First-principles data

| Crystal | Space group | Method | Remark | ΔH_mix relative to K4PbO4 (P-1) and K4TiO4 (P-1) [meV/atom] |
|---|---|---|---|---|
| triclinic K8TiPbO8 | P1, triclinic | HSE06 | doubtful: it includes the strain energy of another functional's geometry | 4.735 |